Compound; Symmetry; System; Functional; Remark; Result
MoSi2; I4/mmm; Sn migration by the interstitial mechanism; RPBE on r²SCAN geometries; "not checked against measurements; may not be converged with the cell's size; a lower, disordered structure isn't counted"; solution energy at the highest saddle (against bulk Sn) 9.43 eV
WSi2; I4/mmm, no. 139; interstitial ruthenium diffusion; optB86b-vdW on r²SCAN geometries; "not checked against measurements; may not be converged with the cell's size"; solution energy at the highest saddle (against bulk Ru) 7.80 eV
Zr; P63/mmc, no. 194; interstitial silver diffusion; optB86b-vdW on r²SCAN geometries; not checked against measurements; solution energy at the highest saddle (against bulk Ag) 2.61 eV
Ta; Im-3m, no. 229; interstitial ruthenium diffusion; DFT (r2SCAN); "not checked against measurements; a lower path may be missing"; solution energy at the highest saddle (against bulk Ru) 3.25 eV